Relaxed structures from a DFT study of these cases:
- a 2-atom Co cluster on bare IrO2(110)
- a single Co adatom on bare IrO2(110)
- a 3-atom Co cluster on bare IrO2(110)
- a 4-atom Co cluster on bare IrO2(110)
- a 5-atom Co cluster on bare IrO2(110)
- a 6-atom Co cluster on bare IrO2(110)

They can include metastable forms and reference structures, such as a clean host or a free molecule. Learned potentials proposed many of the starting structures, and made any amorphous part.

A slab (Co4Ir36O72, net moment 7.6 μB), relaxed in r2SCAN+rVV10 with the first 36 atoms held:
112
Lattice="11.395 0 0 -4.3741 10.5221 0 0 0 27.2" pbc="T T F"
O 0 0 2
O 8.767 1.754 2
O 6.139 3.507 2
O 3.51 5.261 2
O 0.882 7.015 2
O -1.746 8.768 2
O 2.398 0.748 3.21
Ir 4.383 0.877 3.21
Ir 10.081 0.877 3.21
O 6.369 1.006 3.21
O -0.23 2.501 3.21
Ir 1.755 2.63 3.21
Ir 7.453 2.63 3.21
O 3.741 2.76 3.21
O 8.536 4.255 3.21
Ir -0.873 4.384 3.21
Ir 4.824 4.384 3.21
O 1.112 4.514 3.21
O 5.908 6.008 3.21
Ir 2.196 6.138 3.21
Ir 7.894 6.138 3.21
O -1.516 6.267 3.21
O 3.28 7.762 3.21
Ir -0.432 7.892 3.21
Ir 5.266 7.892 3.21
O 7.251 8.021 3.21
O 0.652 9.516 3.21
Ir -3.06 9.645 3.21
Ir 2.638 9.645 3.21
O 4.623 9.775 3.21
O 0 0 4.419
O 8.767 1.754 4.419
O 6.139 3.507 4.419
O 3.51 5.261 4.419
O 0.882 7.015 4.419
O -1.746 8.768 4.419
O 4.279 0.702 5.128
O 1.645 2.45 5.123
O -0.986 4.209 5.116
O 7.77 5.979 5.119
O 5.117 7.69 5.126
O 2.5 9.436 5.129
O 6.747 1.565 6.284
Ir 3.03 1.697 6.341
O 4.112 3.32 6.288
Ir 0.406 3.446 6.335
O 1.485 5.07 6.293
Ir 9.172 5.203 6.32
O -1.137 6.823 6.283
Ir 6.534 6.963 6.334
O 7.624 8.584 6.28
O 4.996 10.336 6.287
Ir 1.29 10.463 6.348
O 1.951 0.069 6.428
Ir 8.728 1.695 6.368
O -0.68 1.822 6.416
Ir 6.1 3.446 6.364
O 8.083 3.581 6.418
Ir 3.471 5.203 6.366
O 5.457 5.332 6.435
Ir 0.844 6.955 6.378
O 2.829 7.087 6.45
Ir -1.782 8.707 6.361
Ir 3.911 8.713 6.351
O 0.204 8.839 6.445
Ir 6.982 10.461 6.366
O -0.89 4.372 7.526
O 7.954 6.232 7.532
O 4.449 0.97 7.564
O 1.775 2.654 7.554
O 5.327 7.983 7.567
O 2.693 9.733 7.579
O 8.658 1.615 8.33
O 6.036 3.358 8.32
O 3.444 5.142 8.316
O 0.804 6.887 8.345
O -1.82 8.634 8.311
O 6.925 10.36 8.322
Ir 7.777 6.012 9.431
O 2.339 0.584 9.528
Ir 4.309 0.727 9.472
Ir 9.97 0.715 9.522
O -0.325 2.359 9.482
O 8.415 4.145 9.506
Ir -0.993 4.266 9.514
O 5.808 5.88 9.521
Ir 2.16 6.016 9.541
Ir 5.163 7.761 9.482
Ir -3.127 9.483 9.541
Ir 2.547 9.507 9.497
O 6.287 0.873 9.644
Ir 1.693 2.483 9.554
Ir 7.34 2.518 9.557
O 3.662 2.611 9.65
Ir 4.735 4.241 9.559
O 1.039 4.374 9.622
O -1.641 6.146 9.571
O 3.199 7.644 9.588
Ir -0.545 7.754 9.56
O 7.153 7.884 9.608
O 0.569 9.372 9.575
O 4.522 9.633 9.659
O 6.07 3.418 10.732
O 3.439 5.135 10.733
O -1.832 8.641 10.729
O 8.771 1.735 10.815
O 0.743 6.787 10.838
O 6.963 10.422 10.795
Co 0.313 5.042 11.416
Co 0.669 1.466 11.497
Co 9.997 2.962 11.578
Co 0.601 3.311 12.776

A slab (Co4Ir36O72, net moment 8.2 μB), relaxed in RPBE with the first 36 atoms held:
112
Lattice="11.395 0 0 -4.3741 10.5221 0 0 0 27.2" pbc="T T F"
O 0 0 2
O 8.767 1.754 2
O 6.139 3.507 2
O 3.51 5.261 2
O 0.882 7.015 2
O -1.746 8.768 2
O 2.398 0.748 3.21
Ir 4.383 0.877 3.21
Ir 10.081 0.877 3.21
O 6.369 1.006 3.21
O -0.23 2.501 3.21
Ir 1.755 2.63 3.21
Ir 7.453 2.63 3.21
O 3.741 2.76 3.21
O 8.536 4.255 3.21
Ir -0.873 4.384 3.21
Ir 4.824 4.384 3.21
O 1.112 4.514 3.21
O 5.908 6.008 3.21
Ir 2.196 6.138 3.21
Ir 7.894 6.138 3.21
O -1.516 6.267 3.21
O 3.28 7.762 3.21
Ir -0.432 7.892 3.21
Ir 5.266 7.892 3.21
O 7.251 8.021 3.21
O 0.652 9.516 3.21
Ir -3.06 9.645 3.21
Ir 2.638 9.645 3.21
O 4.623 9.775 3.21
O 0 0 4.419
O 8.767 1.754 4.419
O 6.139 3.507 4.419
O 3.51 5.261 4.419
O 0.882 7.015 4.419
O -1.746 8.768 4.419
O 4.242 0.692 5.191
O 1.637 2.429 5.191
O -0.96 4.196 5.173
O 7.777 5.941 5.165
O 5.133 7.712 5.164
O 2.5 9.498 5.172
O 6.744 1.58 6.371
Ir 8.737 1.706 6.441
O 4.12 3.328 6.374
Ir 0.426 3.45 6.439
Ir 6.108 3.462 6.439
O 1.497 5.079 6.362
Ir 3.479 5.214 6.434
Ir 9.19 5.207 6.4
O -1.136 6.836 6.352
Ir 0.85 6.968 6.43
Ir 6.55 6.97 6.398
O 7.63 8.588 6.355
Ir -1.777 8.724 6.442
Ir 3.91 8.732 6.398
O 5.003 10.345 6.358
Ir 1.277 10.489 6.438
Ir 6.991 10.476 6.447
O 1.955 0.084 6.531
Ir 3.038 1.708 6.459
O -0.669 1.837 6.522
O 8.101 3.588 6.491
O 5.465 5.345 6.466
O 2.833 7.104 6.483
O 0.208 8.857 6.513
O 7.918 6.118 7.623
O 5.243 7.915 7.621
O 4.424 0.946 7.734
O 1.803 2.693 7.735
O -0.802 4.466 7.672
O 2.687 9.743 7.671
O 0.817 6.921 8.443
O 8.707 1.659 8.467
O 6.066 3.373 8.465
O 3.41 5.132 8.451
O -1.776 8.705 8.458
O 6.968 10.463 8.471
O 5.844 5.915 9.376
O 7.18 7.919 9.451
Ir -0.91 4.252 9.634
Ir 7.84 6.041 9.639
Ir 5.181 7.789 9.636
Ir 2.533 9.568 9.631
Ir 4.298 0.792 9.729
Ir 1.705 2.513 9.73
O 8.514 4.15 9.725
Ir 4.769 4.304 9.701
Ir 2.116 6.062 9.734
O 3.179 7.693 9.701
Ir -0.489 7.764 9.74
Ir -3.134 9.53 9.711
Ir 9.98 0.757 9.767
O -0.281 2.375 9.828
Ir 7.419 2.545 9.762
O -1.553 6.133 9.77
O 0.563 9.429 9.809
O 4.509 9.675 9.786
O 2.324 0.634 9.907
O 6.29 0.93 9.872
O 3.685 2.679 9.94
O 1.064 4.403 9.857
O 0.829 6.93 10.948
O 8.71 1.671 10.97
O 6.209 3.671 11.032
O 3.589 5.369 11.015
O -1.951 8.468 11.028
O 6.823 10.165 11.041
Co 6.669 5.44 11.798
Co 6.371 8.378 11.796
Co 4.772 6.655 11.861
Co 8.272 7.158 11.874

A slab (Co4Ir36O72, net moment 8 μB), relaxed in RPBE with the first 36 atoms held:
112
Lattice="11.395 0 0 -4.3741 10.5221 0 0 0 27.2" pbc="T T F"
O 0 0 2
O 8.767 1.754 2
O 6.139 3.507 2
O 3.51 5.261 2
O 0.882 7.015 2
O -1.746 8.768 2
O 2.398 0.748 3.21
Ir 4.383 0.877 3.21
Ir 10.081 0.877 3.21
O 6.369 1.006 3.21
O -0.23 2.501 3.21
Ir 1.755 2.63 3.21
Ir 7.453 2.63 3.21
O 3.741 2.76 3.21
O 8.536 4.255 3.21
Ir -0.873 4.384 3.21
Ir 4.824 4.384 3.21
O 1.112 4.514 3.21
O 5.908 6.008 3.21
Ir 2.196 6.138 3.21
Ir 7.894 6.138 3.21
O -1.516 6.267 3.21
O 3.28 7.762 3.21
Ir -0.432 7.892 3.21
Ir 5.266 7.892 3.21
O 7.251 8.021 3.21
O 0.652 9.516 3.21
Ir -3.06 9.645 3.21
Ir 2.638 9.645 3.21
O 4.623 9.775 3.21
O 0 0 4.419
O 8.767 1.754 4.419
O 6.139 3.507 4.419
O 3.51 5.261 4.419
O 0.882 7.015 4.419
O -1.746 8.768 4.419
O 4.267 0.678 5.183
O 1.625 2.417 5.177
O -1.007 4.181 5.171
O 7.752 5.956 5.17
O 5.114 7.689 5.183
O 2.499 9.434 5.187
O 6.748 1.564 6.346
O 4.117 3.322 6.343
O 1.487 5.075 6.349
O -1.139 6.829 6.342
O 7.623 8.585 6.345
Ir 3.037 1.702 6.425
Ir 8.732 1.698 6.434
Ir 6.104 3.449 6.43
Ir 0.414 3.455 6.417
Ir 3.473 5.208 6.435
Ir 9.174 5.212 6.404
Ir 0.845 6.959 6.449
Ir 6.533 6.968 6.423
Ir -1.781 8.713 6.433
Ir 3.913 8.717 6.443
O 4.997 10.335 6.351
Ir 1.294 10.465 6.439
Ir 6.984 10.467 6.434
O 1.954 0.077 6.514
O -0.675 1.83 6.489
O 8.089 3.586 6.501
O 5.461 5.338 6.519
O 2.83 7.092 6.534
O 0.206 8.844 6.533
O -0.865 4.424 7.648
O 4.452 0.968 7.69
O 1.813 2.697 7.666
O 7.953 6.239 7.657
O 5.319 7.977 7.702
O 2.688 9.72 7.716
O 8.652 1.605 8.447
O 6.032 3.357 8.442
O 3.444 5.151 8.443
O -1.818 8.633 8.446
O 6.928 10.359 8.448
O 0.805 6.89 8.474
O -0.308 2.387 9.401
O 8.428 4.161 9.648
Ir 7.789 6.033 9.603
O 2.353 0.602 9.682
Ir 4.324 0.744 9.65
Ir 10.007 0.767 9.687
Ir 1.676 2.481 9.715
Ir 7.353 2.542 9.724
Ir -0.974 4.256 9.67
Ir 4.741 4.259 9.734
O 5.817 5.902 9.704
Ir 2.161 6.021 9.724
Ir -0.532 7.763 9.748
Ir 5.175 7.788 9.677
Ir -3.105 9.513 9.726
Ir 2.569 9.53 9.695
O -1.635 6.151 9.812
O 3.206 7.658 9.784
O 0.587 9.385 9.776
O 6.301 0.889 9.885
O 3.66 2.618 9.889
O 1.046 4.375 9.852
O 7.162 7.907 9.854
O 4.549 9.668 9.926
O 6.096 3.455 10.934
O 3.464 5.166 10.94
O -1.808 8.676 10.946
O 0.026 0.032 11.011
O 8.821 1.83 11.015
O 0.745 6.752 11.051
Co 0.187 5.033 11.74
Co 0.593 1.669 11.763
Co 10.019 3.037 11.859
Co 0.46 3.353 13.201

A slab (Co5Ir36O72, net moment 9.7 μB), relaxed in r2SCAN+rVV10 with the first 36 atoms held:
113
Lattice="11.395 0 0 -4.3741 10.5221 0 0 0 27.2" pbc="T T F"
O 0 0 2
O 8.767 1.754 2
O 6.139 3.507 2
O 3.51 5.261 2
O 0.882 7.015 2
O -1.746 8.768 2
O 2.398 0.748 3.21
Ir 4.383 0.877 3.21
Ir 10.081 0.877 3.21
O 6.369 1.006 3.21
O -0.23 2.501 3.21
Ir 1.755 2.63 3.21
Ir 7.453 2.63 3.21
O 3.741 2.76 3.21
O 8.536 4.255 3.21
Ir -0.873 4.384 3.21
Ir 4.824 4.384 3.21
O 1.112 4.514 3.21
O 5.908 6.008 3.21
Ir 2.196 6.138 3.21
Ir 7.894 6.138 3.21
O -1.516 6.267 3.21
O 3.28 7.762 3.21
Ir -0.432 7.892 3.21
Ir 5.266 7.892 3.21
O 7.251 8.021 3.21
O 0.652 9.516 3.21
Ir -3.06 9.645 3.21
Ir 2.638 9.645 3.21
O 4.623 9.775 3.21
O 0 0 4.419
O 8.767 1.754 4.419
O 6.139 3.507 4.419
O 3.51 5.261 4.419
O 0.882 7.015 4.419
O -1.746 8.768 4.419
O 4.525 1.069 5.113
O 1.878 2.835 5.113
O -0.766 4.592 5.127
O 8.038 6.372 5.136
O 5.427 8.115 5.136
O 2.789 9.824 5.127
Ir 5.757 0.07 6.325
O 2.041 0.213 6.283
Ir 3.123 1.834 6.316
O -0.589 1.96 6.276
Ir 0.482 3.589 6.325
O 8.171 3.716 6.275
O 5.55 5.471 6.277
O 2.923 7.218 6.275
O 0.29 8.977 6.276
Ir 0.056 0.078 6.379
O 6.837 1.699 6.428
Ir 8.82 1.833 6.362
O 4.207 3.459 6.397
Ir 6.192 3.589 6.363
O 1.572 5.212 6.428
Ir -2.145 5.342 6.358
Ir 3.565 5.342 6.363
Ir 0.935 7.095 6.362
Ir 6.632 7.093 6.368
Ir -1.695 8.85 6.379
Ir 4.01 8.838 6.358
O -1.054 6.964 6.465
O 7.717 8.719 6.473
O 5.089 10.469 6.465
O 4.41 0.887 7.515
O 1.755 2.659 7.515
O -0.933 4.288 7.567
O 7.853 6.08 7.602
O 5.228 7.832 7.602
O 2.572 9.553 7.567
O 0.111 0.162 8.345
O 8.894 1.942 8.31
O 6.297 3.723 8.321
O 3.649 5.49 8.321
O 1.007 7.204 8.31
O -1.64 8.933 8.345
O 3.885 2.977 9.172
O 2.537 0.957 9.54
Ir 4.554 1.105 9.472
O 6.551 1.184 9.46
Ir 7.607 2.81 9.55
Ir 1.9 2.875 9.472
Ir -0.774 4.62 9.475
Ir 4.952 4.576 9.519
O 1.207 4.75 9.46
Ir 8.005 6.343 9.527
Ir 5.413 8.073 9.527
Ir 2.817 9.827 9.475
Ir 10.18 1.063 9.551
Ir 2.303 6.349 9.55
O -1.415 6.47 9.579
Ir -0.298 8.054 9.551
Ir -2.935 9.833 9.572
O 4.771 9.945 9.579
O -0.119 2.724 9.711
O 8.65 4.458 9.668
O 6.033 6.195 9.724
O 3.424 7.945 9.668
O 7.379 8.213 9.67
O 0.815 9.704 9.711
O 8.877 1.917 10.745
O 0.991 7.179 10.745
O 0.171 0.305 10.85
O 6.147 3.537 10.805
O 3.534 5.28 10.805
O -1.53 9.043 10.85
Co 2.904 1.506 11.412
Co 0.646 2.072 11.498
Co -0.081 10.161 11.498
Co 5.09 2.229 11.636
Co 2.732 3.802 11.636

A slab (Co5Ir36O72, net moment 11.8 μB), relaxed in r2SCAN+rVV10 with the first 36 atoms held:
113
Lattice="11.395 0 0 -4.3741 10.5221 0 0 0 27.2" pbc="T T F"
O 0 0 2
O 8.767 1.754 2
O 6.139 3.507 2
O 3.51 5.261 2
O 0.882 7.015 2
O -1.746 8.768 2
O 2.398 0.748 3.21
Ir 4.383 0.877 3.21
Ir 10.081 0.877 3.21
O 6.369 1.006 3.21
O -0.23 2.501 3.21
Ir 1.755 2.63 3.21
Ir 7.453 2.63 3.21
O 3.741 2.76 3.21
O 8.536 4.255 3.21
Ir -0.873 4.384 3.21
Ir 4.824 4.384 3.21
O 1.112 4.514 3.21
O 5.908 6.008 3.21
Ir 2.196 6.138 3.21
Ir 7.894 6.138 3.21
O -1.516 6.267 3.21
O 3.28 7.762 3.21
Ir -0.432 7.892 3.21
Ir 5.266 7.892 3.21
O 7.251 8.021 3.21
O 0.652 9.516 3.21
Ir -3.06 9.645 3.21
Ir 2.638 9.645 3.21
O 4.623 9.775 3.21
O 0 0 4.419
O 8.767 1.754 4.419
O 6.139 3.507 4.419
O 3.51 5.261 4.419
O 0.882 7.015 4.419
O -1.746 8.768 4.419
O 4.257 0.67 5.129
O 1.667 2.468 5.123
O -0.975 4.224 5.119
O 7.785 5.982 5.118
O 5.149 7.746 5.123
O 2.495 9.45 5.129
O 6.745 1.57 6.29
Ir 3.043 1.695 6.343
O 4.121 3.323 6.286
Ir 0.406 3.453 6.327
O 1.485 5.079 6.291
Ir 9.171 5.205 6.333
O -1.142 6.828 6.302
Ir 6.543 6.962 6.326
O 7.63 8.582 6.29
Ir 3.907 8.722 6.343
O 4.997 10.342 6.286
O 1.951 0.075 6.437
Ir 8.73 1.697 6.367
O -0.674 1.826 6.415
Ir 6.101 3.451 6.367
O 8.086 3.58 6.409
Ir 3.472 5.206 6.361
O 5.455 5.339 6.414
Ir 0.845 6.961 6.374
O 2.831 7.092 6.437
Ir -1.781 8.713 6.375
O 0.203 8.844 6.45
Ir 1.287 10.468 6.356
Ir 6.985 10.465 6.361
O 1.822 2.721 7.546
O -0.881 4.356 7.533
O 7.871 6.12 7.533
O 5.323 7.988 7.546
O 4.437 0.959 7.582
O 2.693 9.727 7.581
O 8.677 1.6 8.327
O 6.032 3.366 8.328
O 3.425 5.137 8.314
O 0.82 6.906 8.335
O -1.823 8.668 8.335
O 6.94 10.395 8.313
Ir 5.144 7.77 9.449
Ir 4.303 0.733 9.503
O -0.282 2.342 9.515
Ir 1.69 2.471 9.45
Ir 7.35 2.475 9.529
O 8.443 4.115 9.491
Ir -0.938 4.23 9.521
O 5.78 5.9 9.513
Ir 7.775 6.019 9.518
Ir -0.504 7.783 9.537
Ir 2.536 9.516 9.502
O 2.322 0.602 9.577
Ir 10.017 0.729 9.552
O 3.662 2.622 9.628
Ir 4.714 4.268 9.553
O 1.054 4.353 9.588
Ir 2.125 5.982 9.558
O -1.602 6.139 9.582
O 3.175 7.636 9.573
O 7.125 7.905 9.585
O 0.57 9.392 9.632
Ir -3.176 9.519 9.558
O 4.526 9.649 9.626
O 6.277 0.868 9.669
O 3.435 5.145 10.737
O 6.942 10.406 10.736
O 8.744 1.732 10.811
O 6.13 3.48 10.812
O 0.721 6.784 10.823
O -1.898 8.528 10.823
Co 9.441 3.305 11.579
Co 7.32 4.724 11.578
Co -0.472 5.529 11.581
Co -2.586 6.937 11.578
Co 9.125 5.125 12.915

A slab (Co5Ir36O72, net moment 10.9 μB), relaxed in RPBE with the first 36 atoms held:
113
Lattice="11.395 0 0 -4.3741 10.5221 0 0 0 27.2" pbc="T T F"
O 0 0 2
O 8.767 1.754 2
O 6.139 3.507 2
O 3.51 5.261 2
O 0.882 7.015 2
O -1.746 8.768 2
O 2.398 0.748 3.21
Ir 4.383 0.877 3.21
Ir 10.081 0.877 3.21
O 6.369 1.006 3.21
O -0.23 2.501 3.21
Ir 1.755 2.63 3.21
Ir 7.453 2.63 3.21
O 3.741 2.76 3.21
O 8.536 4.255 3.21
Ir -0.873 4.384 3.21
Ir 4.824 4.384 3.21
O 1.112 4.514 3.21
O 5.908 6.008 3.21
Ir 2.196 6.138 3.21
Ir 7.894 6.138 3.21
O -1.516 6.267 3.21
O 3.28 7.762 3.21
Ir -0.432 7.892 3.21
Ir 5.266 7.892 3.21
O 7.251 8.021 3.21
O 0.652 9.516 3.21
Ir -3.06 9.645 3.21
Ir 2.638 9.645 3.21
O 4.623 9.775 3.21
O 0 0 4.419
O 8.767 1.754 4.419
O 6.139 3.507 4.419
O 3.51 5.261 4.419
O 0.882 7.015 4.419
O -1.746 8.768 4.419
O 4.521 1.068 5.169
O 1.879 2.831 5.169
O -0.768 4.583 5.178
O 8.02 6.344 5.188
O 5.407 8.087 5.188
O 2.781 9.818 5.178
O -0.608 1.934 6.346
O 8.154 3.69 6.347
O 5.532 5.444 6.349
O 2.906 7.193 6.347
O 0.273 8.95 6.346
Ir 0.036 0.049 6.447
Ir 5.737 0.039 6.408
O 2.022 0.184 6.354
Ir 3.101 1.802 6.404
Ir 8.8 1.804 6.429
Ir 0.462 3.559 6.408
Ir 6.172 3.56 6.432
Ir -2.166 5.315 6.438
Ir 3.546 5.312 6.432
Ir 0.916 7.065 6.429
Ir 6.612 7.063 6.448
Ir -1.715 8.82 6.447
Ir 3.993 8.809 6.438
O 6.816 1.669 6.499
O 4.186 3.428 6.475
O 1.553 5.18 6.499
O -1.074 6.934 6.531
O 7.696 8.687 6.538
O 5.069 10.438 6.531
O 4.382 0.837 7.643
O 1.719 2.614 7.643
O -0.95 4.277 7.679
O 7.837 6.062 7.72
O 5.217 7.81 7.72
O 2.568 9.533 7.679
O 8.853 1.878 8.437
O 6.258 3.667 8.446
O 3.612 5.432 8.446
O 0.965 7.142 8.437
O 0.066 0.094 8.473
O -1.684 8.866 8.473
O 3.831 2.894 9.317
Ir 4.497 1.025 9.649
O 6.491 1.101 9.634
Ir 1.848 2.792 9.649
O 1.154 4.663 9.635
O 2.48 0.87 9.715
Ir 10.127 0.986 9.732
Ir 7.55 2.728 9.725
Ir -0.828 4.533 9.651
Ir 4.897 4.492 9.692
Ir 2.25 6.265 9.725
Ir 7.951 6.262 9.713
Ir -0.349 7.976 9.732
Ir 5.359 7.991 9.713
Ir 2.757 9.744 9.651
Ir -2.989 9.751 9.746
O -1.467 6.391 9.769
O 4.719 9.866 9.768
O -0.178 2.647 9.908
O 8.599 4.379 9.885
O 5.98 6.115 9.947
O 3.371 7.867 9.885
O 7.327 8.134 9.87
O 0.767 9.62 9.907
O 8.806 1.823 10.953
O 6.071 3.431 11.005
O 3.466 5.169 11.005
O 0.931 7.077 10.953
O 0.112 0.229 11.058
O -1.578 8.959 11.058
Co 2.83 1.395 11.625
Co 0.601 2.014 11.764
Co -0.117 10.096 11.764
Co 5.009 2.119 11.887
Co 2.662 3.685 11.887

A slab (Co5Ir36O72, net moment 10 μB), relaxed in RPBE with the first 36 atoms held:
113
Lattice="11.395 0 0 -4.3741 10.5221 0 0 0 27.2" pbc="T T F"
O 0 0 2
O 8.767 1.754 2
O 6.139 3.507 2
O 3.51 5.261 2
O 0.882 7.015 2
O -1.746 8.768 2
O 2.398 0.748 3.21
Ir 4.383 0.877 3.21
Ir 10.081 0.877 3.21
O 6.369 1.006 3.21
O -0.23 2.501 3.21
Ir 1.755 2.63 3.21
Ir 7.453 2.63 3.21
O 3.741 2.76 3.21
O 8.536 4.255 3.21
Ir -0.873 4.384 3.21
Ir 4.824 4.384 3.21
O 1.112 4.514 3.21
O 5.908 6.008 3.21
Ir 2.196 6.138 3.21
Ir 7.894 6.138 3.21
O -1.516 6.267 3.21
O 3.28 7.762 3.21
Ir -0.432 7.892 3.21
Ir 5.266 7.892 3.21
O 7.251 8.021 3.21
O 0.652 9.516 3.21
Ir -3.06 9.645 3.21
Ir 2.638 9.645 3.21
O 4.623 9.775 3.21
O 0 0 4.419
O 8.767 1.754 4.419
O 6.139 3.507 4.419
O 3.51 5.261 4.419
O 0.882 7.015 4.419
O -1.746 8.768 4.419
O 4.264 0.674 5.189
O 1.664 2.445 5.174
O -0.996 4.184 5.166
O 7.757 5.947 5.165
O 5.129 7.735 5.173
O 2.496 9.457 5.189
O 6.747 1.573 6.37
Ir 3.052 1.697 6.436
Ir 8.735 1.707 6.437
O 4.125 3.325 6.363
Ir 0.418 3.456 6.403
Ir 6.108 3.459 6.437
O 1.49 5.081 6.354
Ir 3.477 5.213 6.432
Ir 9.178 5.215 6.403
O -1.138 6.832 6.357
Ir 0.85 6.969 6.443
Ir 6.541 6.973 6.402
O 7.631 8.587 6.353
Ir -1.776 8.72 6.443
Ir 3.906 8.73 6.435
O 4.997 10.346 6.363
Ir 6.99 10.473 6.432
O 1.958 0.082 6.516
O -0.668 1.834 6.491
O 8.093 3.59 6.477
O 5.46 5.348 6.49
O 2.834 7.1 6.516
O 0.209 8.851 6.529
Ir 1.292 10.475 6.455
O -0.854 4.368 7.631
O 7.872 6.149 7.63
O 4.43 0.938 7.728
O 1.824 2.713 7.67
O 5.316 7.987 7.669
O 2.677 9.712 7.728
O 3.445 5.167 8.448
O 6.96 10.425 8.448
O 8.69 1.622 8.459
O 6.047 3.385 8.459
O 0.842 6.942 8.464
O -1.797 8.703 8.464
O 8.475 4.162 9.463
O -1.588 6.158 9.514
Ir 1.719 2.501 9.63
Ir 5.16 7.808 9.63
Ir 4.333 0.761 9.718
Ir 10.044 0.775 9.74
O -0.256 2.385 9.721
Ir 7.397 2.546 9.709
Ir -0.931 4.275 9.667
Ir 4.745 4.311 9.74
O 5.811 5.94 9.721
Ir 2.136 6.005 9.745
Ir 7.814 6.043 9.665
Ir -0.508 7.776 9.717
Ir -3.159 9.538 9.745
Ir 2.55 9.554 9.719
O 2.348 0.627 9.806
O 1.07 4.376 9.777
O 3.189 7.67 9.806
O 7.14 7.929 9.776
O 6.312 0.92 9.932
O 3.694 2.651 9.851
O 0.577 9.403 9.898
O 4.541 9.689 9.851
O 8.826 1.85 11.028
O 6.205 3.598 11.028
O 3.455 5.174 10.952
O 0.686 6.728 11.038
O -1.934 8.477 11.038
O 6.963 10.437 10.952
Co 9.49 3.449 11.868
Co 7.439 4.816 11.863
Co -0.542 5.491 11.875
Co -2.59 6.858 11.868
Co 9.139 5.148 13.37

A slab (Co6Ir36O72, net moment 13.6 μB), relaxed in r2SCAN+rVV10 with the first 36 atoms held:
114
Lattice="11.395 0 0 -4.3741 10.5221 0 0 0 27.2" pbc="T T F"
O 0 0 2
O 8.767 1.754 2
O 6.139 3.507 2
O 3.51 5.261 2
O 0.882 7.015 2
O -1.746 8.768 2
O 2.398 0.748 3.21
Ir 4.383 0.877 3.21
Ir 10.081 0.877 3.21
O 6.369 1.006 3.21
O -0.23 2.501 3.21
Ir 1.755 2.63 3.21
Ir 7.453 2.63 3.21
O 3.741 2.76 3.21
O 8.536 4.255 3.21
Ir -0.873 4.384 3.21
Ir 4.824 4.384 3.21
O 1.112 4.514 3.21
O 5.908 6.008 3.21
Ir 2.196 6.138 3.21
Ir 7.894 6.138 3.21
O -1.516 6.267 3.21
O 3.28 7.762 3.21
Ir -0.432 7.892 3.21
Ir 5.266 7.892 3.21
O 7.251 8.021 3.21
O 0.652 9.516 3.21
Ir -3.06 9.645 3.21
Ir 2.638 9.645 3.21
O 4.623 9.775 3.21
O 0 0 4.419
O 8.767 1.754 4.419
O 6.139 3.507 4.419
O 3.51 5.261 4.419
O 0.882 7.015 4.419
O -1.746 8.768 4.419
O 4.474 1.024 5.131
O 1.851 2.743 5.131
O -0.787 4.477 5.121
O 7.943 6.21 5.119
O 5.314 7.987 5.117
O 2.687 9.758 5.125
Ir 5.713 0.039 6.348
O 2.009 0.163 6.31
O -0.616 1.916 6.314
Ir 0.467 3.539 6.343
O 8.149 3.67 6.309
Ir -2.156 5.288 6.323
O 5.517 5.424 6.316
Ir 6.596 7.049 6.324
O 2.891 7.178 6.316
Ir 3.971 8.804 6.327
O 0.262 8.932 6.313
Ir 0.025 0.035 6.369
O 6.805 1.659 6.419
Ir 3.094 1.785 6.358
Ir 8.793 1.788 6.364
O 4.177 3.411 6.429
Ir 6.162 3.54 6.372
O 1.55 5.162 6.414
Ir 3.533 5.294 6.375
O -1.077 6.916 6.382
Ir 0.91 7.047 6.368
O 7.687 8.673 6.381
Ir -1.72 8.804 6.359
O 5.056 10.428 6.399
O -0.896 4.333 7.537
O 7.896 6.138 7.51
O 5.256 7.908 7.523
O 4.342 0.812 7.585
O 1.709 2.561 7.582
O 2.592 9.585 7.554
O 0.069 0.119 8.334
O 8.828 1.819 8.321
O 6.192 3.556 8.331
O 3.552 5.325 8.342
O 0.963 7.095 8.334
O -1.653 8.903 8.31
O -1.434 6.337 9.406
Ir 4.439 0.97 9.515
Ir 1.83 2.7 9.515
Ir 4.881 4.443 9.54
O 5.944 6.1 9.536
Ir 7.954 6.211 9.485
Ir -0.357 8 9.528
Ir 5.284 7.996 9.521
O 7.296 8.112 9.463
Ir -2.994 9.745 9.529
Ir 2.671 9.748 9.474
O 4.641 9.877 9.538
Ir 10.114 0.96 9.574
O 6.42 1.1 9.592
Ir 7.541 2.697 9.556
O 3.803 2.833 9.64
O 8.622 4.314 9.553
Ir -0.784 4.421 9.556
O 1.208 4.567 9.62
Ir 2.259 6.215 9.586
O 3.299 7.869 9.627
O 2.462 0.828 9.681
O -0.159 2.567 9.707
O 0.706 9.614 9.671
O 8.812 1.824 10.749
O 6.317 3.735 10.824
O 3.674 5.425 10.842
O 0.868 7.036 10.839
O -1.773 8.722 10.801
O 7.015 10.459 10.823
Co -0.672 6.058 11.35
Co 5.106 6.513 11.518
Co 6.448 8.801 11.547
Co 7.314 5.141 11.628
Co -2.759 7.314 11.595
Co 6.887 6.933 12.889
